Computed values

Task: estimate the hybrid DFT (HSE06) result for Cu<sub>2</sub>Ni<sub>4</sub>FeMnN<sub>2</sub> in I4/mmm (remark: not the ground state; doubtful).
Answer: MnNi<sub>2</sub>CuN–FeNi<sub>2</sub>CuN mixing energy (P4/mmm endmembers as reference) -0.923 meV atom⁻¹